At the r2SCAN level, orthorhombic Pb₄LiFr₃ [Cmcm] shows an average partial charge on francium by Bader partitioning of 0.67 e, an average partial charge on lithium by Bader partitioning of 0.87 e and an average partial charge on lead by Bader partitioning of -0.72 e.
According to r2SCAN+rVV10, tetragonal RbTlSe₂H₂ [I4/m] has an average partial charge on rubidium by Bader partitioning of 0.81 e, an average partial charge on thallium by Bader partitioning of 0.55 e, an average partial charge on hydrogen by Bader partitioning of -0.11 e and an average partial charge on selenium by Bader partitioning of -0.57 e.
According to r2SCAN, orthorhombic Al₄CoLa [Pmma] has an average partial charge on lanthanum by Bader partitioning of 1.23 e, an average partial charge on cobalt by Bader partitioning of -4.18 e and an average partial charge on aluminum by Bader partitioning of 0.74 e.
According to r2SCAN, tetragonal Zn₃PdTi₁₂ [P4/mmm] has an average partial charge on titanium by Bader partitioning of 0.60 e, an average partial charge on palladium by Bader partitioning of -2.29 e and an average partial charge on zinc by Bader partitioning of -1.63 e.
At the r2SCAN level, tetragonal Cu₃Rh₄Sb [I4/mmm] shows an average partial charge on rhodium by Bader partitioning of -0.35 e, an average partial charge on copper by Bader partitioning of 0.22 e and an average partial charge on antimony by Bader partitioning of 0.74 e.
According to r2SCAN, tetragonal Sn₂AgRhBa [I-4m2] has an average partial charge on barium by Bader partitioning of 1.31 e, an average partial charge on rhodium by Bader partitioning of -0.79 e, an average partial charge on silver by Bader partitioning of -0.43 e and an average partial charge on tin by Bader partitioning of -0.05 e.
At the r2SCAN level, cubic In₄Pt₁₃La₆ [Im-3m] shows an average partial charge on lanthanum by Bader partitioning of 1.61 e, an average partial charge on platinum by Bader partitioning of -0.93 e and an average partial charge on indium by Bader partitioning of 0.59 e.
According to r2SCAN+U, tetragonal CoAgSrF₆ [P4₂nm] has an average partial charge on silver by Bader partitioning of 0.83 e, an average partial charge on strontium by Bader partitioning of 1.74 e, an average partial charge on cobalt by Bader partitioning of 1.99 e and an average partial charge on fluorine by Bader partitioning of -0.76 e.
At the r2SCAN level, rhombohedral Al₁₂Pd₆Ca [R-3m] shows an average partial charge on calcium by Bader partitioning of 1.39 e, an average partial charge on palladium by Bader partitioning of -2.88 e and an average partial charge on aluminum by Bader partitioning of 1.32 e.
At the r2SCAN level, tetragonal AuPd₃Sr₂Ge₄ [P-4m2] shows an average partial charge on strontium by Bader partitioning of 1.42 e, an average partial charge on palladium by Bader partitioning of -0.70 e, an average partial charge on gold by Bader partitioning of -0.76 e and an average partial charge on germanium by Bader partitioning of 0.01 e.
At the r2SCAN level, hexagonal V₃ScB₈ [P6/mmm] shows an average partial charge on scandium by Bader partitioning of 1.49 e, an average partial charge on vanadium by Bader partitioning of 1.33 e and an average partial charge on boron by Bader partitioning of -0.68 e.
According to r2SCAN, monoclinic Pt₃FeSb₈ [P2/m] has an average partial charge on iron by Bader partitioning of 0.07 e, an average partial charge on platinum by Bader partitioning of -0.91 e and an average partial charge on antimony by Bader partitioning of 0.33 e.